Calculated properties

With HSE06 hybrid DFT, we obtain for neutral scandium on the indium site (site 2 of 2) in Sc12TiIn3 (P4/mmm, tetragonal) (32-atom host supercell) a density of states within about 0.4 eV of the Fermi level of 1.015 states/eV per atom.
With r2SCAN+rVV10, we obtain for neutral manganese on the palladium site (site 3 of 5) in MnPd14Ga (P4/mmm, tetragonal) (32-atom host supercell) a density of states within about 0.4 eV of the Fermi level of 0.996 states/eV per atom, a spin polarisation near the Fermi level of -7.32 %, a net spin moment of the cell of 17.21 μB and a largest spin moment on one atom of 4.294 μB.